Computed values

HSE gives Sr on La's site next to a vacancy of O in hexagonal La2O3 in P-3m1 (charge 0, spin 1/2, on the O site with 6 La at a mean 2.73 Å, about Cs symmetry, nucleus: La with 7 O at 2.35 to 2.73 Å, 5.52 Å from the atom with the most spin) (remark: the isotropic part lacks core polarization) a principal ¹³⁹La hyperfine value (smallest in size) of 9.73 MHz, a principal ¹³⁹La hyperfine value (middle in size) of 9.79 MHz and a principal ¹³⁹La hyperfine value (largest in size) of 10.2 MHz.